First-principles data

## aniline on the clean Ti(0001) surface, coverage 0.84 per nm², intact
rev-vdW-DF2 results
remark: the same calculation in r2SCAN+rVV10 missed its lab check; the program warned about an electronic state
Ead (negative values indicate attraction to the surface): -4.15 eV

## gaseous SiF(NiPr2), name: (diisopropylamido)fluorosilicon
ωB97M-V//ωB97X-D3(BJ) results
remark: not checked against measurements
ionization energy (adiabatic): 8.29 eV

## SeEt2 adsorbed on bare Cu(111), coverage 1.14 per nm², intact
r2SCAN+rVV10 results
shortest Se_ads–Cu_surf bond distance: 2.44 Å
largest-magnitude change in Se-C bond length on adsorption (signed): 0.022 Å

## methylated a-SiO2 slab modeling SiOCH, bearing 2.8 Si-CH3 groups and 1.4 OH groups per nm², dimethylbis(methylcyclopentadienyl)hafnium adsorbed, 1.45 nm² cell
r2SCAN+rVV10 results
remark: not checked against measurements; one patch of a glass that a learned potential made; the slab may have a lower form
E_ads of the molecule (negative = bound): -0.81 eV

## amorphous In2O3, O atom (neighbours In at 2.06 Å (which has 6 O), In at 2.11 Å (6 O), In at 2.17 Å (5 O)), defect-free, quenched sample 3
DFT-r2SCAN results
remark: not checked against measurements; a learned potential made the glass
initial-state O 1s core-level binding energy shift relative to the O average in the defect-free film: -0.40 eV

## NH2O⁻-induced splitting of the Si–N bond of the water-solvated silicon nitride cluster Si(OH)3-N(SiH3)2, 3 further explicit waters, etchant at 1 mol/L, associative path
ωB97M-V/SMD//B3LYP-D4 results
remark: this method missed its lab check; the change with temperature is unreliable; ωB97M-V's Si-N barriers are far below those from measured etch rates
largest free energy barrier at 80 °C measured from the reactants or any preceding minimum: 72.0 kJ mol⁻¹
log10(k_Eyring/s⁻¹) per bond at 80 °C with 1 mol/L etchant: 2.2

## [VOCl(H2O)4]⁺ + Cl⁻ ⇌ [VOCl2(H2O)3] + H2O in water
ωB97M-V/C-PCM//B3LYP-D4 with no outer waters results
remark: the same calculation in ωB97M-V/SMD missed its lab check
log K for binding at 25 °C: 7.1

## gas-phase dissociation SnH(NMe2)2⁺ → Sn(NMe2)2⁺ + H
ωB97M-V//ωB97X-D3(BJ) results
remark: not checked against measurements
ΔE_diss(0 K): 1.97 eV

## BHCl2_ads on cobalt (0001)
RPBE//rev-vdW-DF2 results
remark: the same calculation in rev-vdW-DF2 missed its lab check
adsorption energy, with more negative values meaning stronger binding: -0.55 eV
E_form (ref. HCl(g), BH3(g), H2(g)): -2.17 eV

## single rhodium adatom on an unsupported perfect monolayer of h-BN
HSE06+rVV10 on r2SCAN+rVV10 geometries results
remark: the same calculation in r2SCAN+rVV10 missed its lab check
binding energy at the most stable site, relative to the free atom (positive = bound): 0.95 eV
saddle-point energy for passing through, measured from the free-atom limit: 5.41 eV

## gas-phase electron-impact dissociative ionization MoCl2(CO)3 + e⁻ → CO⁺ + MoCl2(CO)2 + 2e⁻
PBE0-D3(BJ)//ωB97X-D3(BJ) results
remark: not checked against measurements; a ground state's spin is unsure
thermochemical onset at 0 K: 15.00 eV

## the gas-phase ligand exchange Ru(acac)2(CO)2 + SiH2Cl2 → Ru(acac)Cl(CO)2 + SiH2ClOC(CH3)(CHC(CH3)(O)), acac: acetylacetonate
PBE0-D3(BJ)//ωB97X-D3(BJ) results
remark: not checked against measurements
enthalpy of reaction at 298 K: 72.4 kJ mol⁻¹